Ge6SSeTe4 [Cm] / PBEsol (remark: without LO-TO splitting) / highest phonon wavenumber at q = 0 (without LO–TO splitting) 263 cm⁻¹
GePtSiTi [P4mm, tetragonal] / PBEsol (remark: without LO-TO splitting) / highest phonon wavenumber at q = 0 (without LO–TO splitting) 323 cm⁻¹
AgH5Mg2 [Cmcm, orthorhombic] / PET-MAD-S 1.6 (machine-learned potential) (remark: without LO-TO splitting) / highest phonon wavenumber at q = 0 (without LO–TO splitting) 1741 cm⁻¹
Cu3Ni3Pt [R3m, rhombohedral] / SevenNet-l3i5 (machine-learned potential) (remark: without LO-TO splitting) / highest phonon wavenumber at q = 0 (without LO–TO splitting) 272 cm⁻¹
As2BIn3P2 [Cmm2, orthorhombic] / PET-OMat-S (machine-learned potential) (remark: without LO-TO splitting) / highest phonon wavenumber at q = 0 (without LO–TO splitting) 543 cm⁻¹
Be6Cd2S5Te3 [P3m1, trigonal] / PET-MAD-S 1.6 (machine-learned potential) (remark: without LO-TO splitting) / highest phonon wavenumber at q = 0 (without LO–TO splitting) 617 cm⁻¹
Cd2TiZn [P4/mmm, tetragonal] / WC (remark: without LO-TO splitting) / highest phonon wavenumber at q = 0 (without LO–TO splitting) 238 cm⁻¹
β-BBO (B2BaO4), uniaxial [0001] strain of +1% / PBEsol (remark: without LO-TO splitting) / highest phonon wavenumber at q = 0 (without LO–TO splitting) 1518 cm⁻¹